First-principles data

O adatom on Mo(321) precovered with 7.2 Cl atoms per nm² (surface cell area 1.11 nm²) was studied in rev-vdW-DF2, where its adsorbate net charge from Bader charge analysis equals -1.06 e, its change in work function due to adsorption equals 0.03 eV and its upper end of the adsorbate's harmonic vibrational spectrum equals 508 cm-1. SiH₃Cl on Si-terminated TaSi₂(101̄2) with 7.9 preadsorbed CH₃O per nm² (surface cell area 1.53 nm²) was studied in rev-vdW-DF2 (remark: the surface itself rearranges; an adsorbed state may be short-lived; it may split as it lands; the layer has a lower arrangement that the search missed; the search may have missed a lower arrangement of the layer; may include a further rebuilding of the surface), where its adsorbate net charge from Bader charge analysis equals -0.72 e, its change in work function due to adsorption equals 0.07 eV and its upper end of the adsorbate's harmonic vibrational spectrum equals 2132 cm-1. Within rev-vdW-DF2, CHCHCHCHCCH adsorbed on Cu(111) is found to have an adsorbate net charge from Bader charge analysis of -1.05 e, a ΔΦ upon adsorption (1 adsorbate per 0.9 nm²) of -0.86 eV and an upper end of the adsorbate's harmonic vibrational spectrum of 3028 cm-1. SiH3SiHSiH3 adsorbed on Si-terminated IrSi(011) (axes b < a < c) precovered with 7.6 Si per nm² (1.57 nm² cell) was studied in rev-vdW-DF2, where its adsorbate net charge from Bader charge analysis equals 0.08 e, its change in work function due to adsorption equals -0.10 eV and its upper end of the adsorbate's harmonic vibrational spectrum equals 2152 cm-1. SiH4 adsorbed on Si-terminated CoSi2(111) precovered with 1.8 PF3 per nm² (1.12 nm² cell) was studied in rev-vdW-DF2, where its adsorbate net charge from Bader charge analysis equals 0.00 e, its change in work function due to adsorption equals -0.08 eV and its upper end of the adsorbate's harmonic vibrational spectrum equals 2187 cm-1. Rh(PF₃)* on Al/Rh-terminated RhAl(110) precovered with 4.0 Al(CH₃)/nm² (surface cell area 1.01 nm²) was studied in rev-vdW-DF2, where its adsorbate net charge from Bader charge analysis equals -1.91 e, its change in work function due to adsorption equals 0.74 eV and its upper end of the adsorbate's harmonic vibrational spectrum equals 809 cm-1. Within rev-vdW-DF2, CH₃CHCH₃ on Al-terminated Ni₂Al₃(101̄1) is found to have an adsorbate net charge from Bader charge analysis of -0.76 e, a ΔΦ upon adsorption (1 adsorbate per 1.21 nm²) of -0.05 eV and an upper end of the adsorbate's harmonic vibrational spectrum of 2951 cm-1. Within r2SCAN+rVV10, SiH3(NMe2) adsorbed on fluorinated wurtzite ZnO(0001), with 5.6 bridging F per nm² (adsorbed as the whole molecule, 0.92 per square nanometre) (remark: the slab has an unscreened polarization field; a bond of the surface opens) is found to have a Q_Bader(adsorbate), net of 0.35 e and a vacuum level shift upon adsorption of -0.49 eV. AlMe2(OiPr) adsorbed on bare Cu2O(111) (adsorbed as the whole molecule, 0.81 per square nanometre) was studied in r2SCAN+rVV10 (remark: at best metastable, as a reacted form is lower in r2SCAN+rVV10), where its Q_Bader(adsorbate), net equals 0.12 e and its vacuum level shift upon adsorption equals -0.14 eV. atomic O on Si-terminated NbSi₂(101̄2) with 13.7 O per nm² preadsorbed (surface cell area 1.53 nm²) was studied in rev-vdW-DF2 (remark: the surface itself rearranges; the layer rearranges into a higher form than its reference, and a lower one may exist; the layer has a lower arrangement that the search missed; may include a further rebuilding of the surface), where its adsorbate net charge from Bader charge analysis equals -1.60 e, its change in work function due to adsorption equals 0.03 eV and its upper end of the adsorbate's harmonic vibrational spectrum equals 691 cm-1. AlI3 adsorbed on Al-terminated θ-CuAl2(001) precovered with 2.2 hfac per nm² (1.83 nm² cell, hfac: hexafluoroacetylacetonate) was studied in rev-vdW-DF2 (remark: the surface itself rearranges; the layer rearranges into a higher form than its reference, and a lower one may exist; an adsorbed state may be short-lived; the layer has a lower arrangement that the search missed; the search may have missed a lower arrangement of the layer), where its adsorbate net charge from Bader charge analysis equals 0.07 e, its change in work function due to adsorption equals -0.02 eV and its upper end of the adsorbate's harmonic vibrational spectrum equals 390 cm-1. adsorbed CH₂CCH on Pt(111) was studied in rev-vdW-DF2, where its adsorbate net charge from Bader charge analysis equals -0.07 e, its ΔΦ upon adsorption (1 adsorbate per 1.29 nm²) equals -0.57 eV and its upper end of the adsorbate's harmonic vibrational spectrum equals 3048 cm-1. Within rev-vdW-DF2, adsorbed CH₃CH₂C(O)CHCCCH on Ir(100) is found to have an adsorbate net charge from Bader charge analysis of -0.81 e, a ΔΦ upon adsorption (1 adsorbate per 1.19 nm²) of -0.85 eV and an upper end of the adsorbate's harmonic vibrational spectrum of 3126 cm-1. Within rev-vdW-DF2, Zr(CH3NCH2)(N(CH3)2) adsorbed on Al-terminated D023-ZrAl3(110) is found to have an adsorbate net charge from Bader charge analysis of -0.95 e, a ΔΦ upon adsorption (1 adsorbate per 1.47 nm²) of -0.89 eV and an upper end of the adsorbate's harmonic vibrational spectrum of 2995 cm-1. Within rev-vdW-DF2, SiH₂CH₃* on Ni/Si-terminated NiSi(111) precovered with 1.7 CH₂CHCH₂/nm² (surface cell area 1.16 nm²) is found to have an adsorbate net charge from Bader charge analysis of 0.04 e, a change in work function due to adsorption of -0.03 eV and an upper end of the adsorbate's harmonic vibrational spectrum of 3017 cm-1. Within rev-vdW-DF2, SiCl₄ on Si-terminated NiSi₂(111) with 5.2 preadsorbed CH₂CHCH₂ per nm² (surface cell area 1.15 nm²) (remark: the surface itself rearranges; the layer has a lower arrangement that the search missed; the search may have missed a lower arrangement of the layer) is found to have an adsorbate net charge from Bader charge analysis of -0.01 e, a change in work function due to adsorption of -0.05 eV and an upper end of the adsorbate's harmonic vibrational spectrum of 589 cm-1. Within rev-vdW-DF2, SiH₃N(CH₃)₂ on Si-terminated tetragonal MoSi₂(112) in the presence of preadsorbed molybdenum (19.4 × 10¹⁴ atoms/cm²) (surface cell area 1.24 nm²) (remark: the surface itself rearranges; the layer rearranges into a lower form than its reference; an adsorbed state may be short-lived; it may split as it lands) is found to have an adsorbate net charge from Bader charge analysis of -0.70 e, a change in work function due to adsorption of -0.17 eV and an upper end of the adsorbate's harmonic vibrational spectrum of 3039 cm-1. Within r2SCAN+rVV10, HCOOH on hydroxylated β-Ga₂O₃(010) carrying 5.8 on-top and 5.8 bridging OH groups per square nanometre (adsorbed as the whole molecule, 0.73 per square nanometre) (remark: partly dissociated, with a bond stretched by over 18%; at best metastable, as a reacted form is lower in r2SCAN+rVV10) is found to have a Q_Bader(adsorbate), net of -0.03 e and a vacuum level shift upon adsorption of 0.03 eV. Al(CH3)2 adsorbed on Al-terminated RuAl(100) precovered with 1.9 PF3 per nm² (1.07 nm² cell) was studied in rev-vdW-DF2, where its adsorbate net charge from Bader charge analysis equals 0.45 e, its change in work function due to adsorption equals -0.32 eV and its upper end of the adsorbate's harmonic vibrational spectrum equals 3013 cm-1. Within rev-vdW-DF2, CN(ads) on (Al,Ir)-terminated IrAl(110) with preadsorbed Al (15.6 nm⁻²) (surface cell area 1.02 nm²) (remark: the surface itself rearranges) is found to have an adsorbate net charge from Bader charge analysis of -0.87 e, a change in work function due to adsorption of 1.34 eV and an upper end of the adsorbate's harmonic vibrational spectrum of 2178 cm-1. Within rev-vdW-DF2, Ru(dmpd)2 adsorbed on Ru(10-15) precovered with 1.2 dmpd per nm² (1.69 nm² cell, dmpd: 2,4-dimethylpentadienyl) (remark: an adsorbed state may be short-lived) is found to have an adsorbate net charge from Bader charge analysis of -0.96 e, a change in work function due to adsorption of -0.30 eV and an upper end of the adsorbate's harmonic vibrational spectrum of 3052 cm-1. Within r2SCAN+rVV10, Zr(NEtMe)4 adsorbed on bare TiN(111), ending in Ti (adsorbed as the whole molecule, 0.68 per square nanometre) (remark: the slab's magnetism is unchecked; the slab's magnetism is probably much exaggerated; at best metastable, as a reacted form is lower in r2SCAN+rVV10) is found to have a Q_Bader(adsorbate), net of -1.15 e, an adsorbate-induced work function change of -1.57 eV and an absolute net spin population of the adsorbate from Hirshfeld analysis of 0.68 μB. SiH4 adsorbed on Si-terminated C54-TiSi2(111) precovered with 1.7 C6H6 per nm² (1.82 nm² cell) was studied in rev-vdW-DF2 (remark: a pose with a barely broken bond is lower; an adsorbed state may be short-lived), where its adsorbate net charge from Bader charge analysis equals -0.02 e, its change in work function due to adsorption equals 0.02 eV and its upper end of the adsorbate's harmonic vibrational spectrum equals 2171 cm-1. Cl adatom on Si-terminated PtSi(011) (axes b < a < c) at an Pt precoverage of 17.7 nm⁻² (surface cell area 1.58 nm²) was studied in rev-vdW-DF2, where its adsorbate net charge from Bader charge analysis equals -0.34 e, its change in work function due to adsorption equals 0.12 eV and its upper end of the adsorbate's harmonic vibrational spectrum equals 264 cm-1.